First-principles data

Formula, Space group, System, Theory, Relative energy vs. the P3̄m1 ordering with 17% heteroatomic pairs [meV atom⁻¹]
Hf3S4Se2, P-3m1, P-3m1 order with 33% unlike pairs, PET-MAD-S 1.6+D3(BJ) (machine-learned potential), -0.416
Ga₄TeSe₃, P3m1, -, rev-vdW-DF2, -0.049